Computed values

| compound | space group | system | theory | remark | result |
|---|---|---|---|---|---|
| Be3Mg2Se4Te | Imm2 | - | PBEsol | - | formation energy -0.80 eV per atom |
| BaRbAs | P-62m | lattice parameters set to KBaAs values | r2SCAN | - | C33 54.97 GPa; C44 11.61 GPa; isotropic Poisson ratio (VRH) 0.350; longitudinal wave velocity of the polycrystalline aggregate 3.159 km/s; polycrystalline transverse sound velocity 1.516 km/s; Debye characteristic temperature from elastic data 155.2 K |
| NiAs-type nickel selenide | - | - | PET-OMat-S (machine-learned potential) | - | C44 23.45 GPa; isotropic Poisson ratio (VRH) 0.385; longitudinal wave velocity of the polycrystalline aggregate 4.445 km/s; polycrystalline transverse sound velocity 1.920 km/s; Debye characteristic temperature from elastic data 259.6 K |
| K2CaSe2 | P-3m1 | -0.8% equibiaxial strain in (10-10) | r2SCAN | - | me* 0.28 m_0 |
| ScRbSSe | R3m | - | HSE06 | - | computed min. direct gap 3.328 eV; Voigt–Reuss–Hill shear modulus 29.29 GPa; Hill-averaged Young's modulus 72.71 GPa; C11 89.27 GPa; C12 25.84 GPa; C13 25.05 GPa |
| PdPtFe4 | F-43m | - | MACE-MPA-0 (machine-learned potential) | - | bulk modulus K 169 GPa |
| Hf2CoCu3Al2 | P3m1 | - | PBEsol | - | formation energy -0.39 eV per atom |
| SrGe2Te3 | P-3m1 | - | r2SCAN | - | hole effective mass mh* harmonically averaged over directions 0.390 m_0; Voigt–Reuss–Hill shear modulus 32.09 GPa; Hill-averaged Young's modulus 77.72 GPa; C11 82.76 GPa; C12 16.09 GPa |
| Y4AsP2Se | P2/m | - | PET-MAD-S 1.6 (machine-learned potential) | without LO-TO splitting | top zone-centre optical mode 282 1/cm |
| nickel digermanide | C2/m | uniaxial [100] strain of +1.5% | r2SCAN | - | density of electronic states g(E) within roughly 0.2 eV on either side of the Fermi level 0.319 states/eV per atom; energy relative to the unstrained structure 1.409 meV/atom; σ (uniaxial, tension positive) 2.093 GPa |
| ZnBa3Se4 | R-3c | uniaxial [0001] strain of -0.8% | r2SCAN | - | strong optical absorption onset E_onset at 10 μm⁻¹ 3.068 eV; reflectivity R(λ = 589 nm) 18.54 %; index of refraction n for 589 nm light 2.512; extinction coefficient at 589 nm 0.000; index of refraction n for 193 nm light 2.104; extinction coefficient at 193 nm 1.999 |
| AsBi | C2/m | - | PBEsol | - | ρ_calc 8.530 g cm⁻³; average nearest-neighbor distance ⟨dNN⟩ 2.677 angstrom; cell parameter a 7.673 angstrom; unit cell dimension b 4.158 angstrom; c 7.251 angstrom; conventional-cell β 107.1 degrees |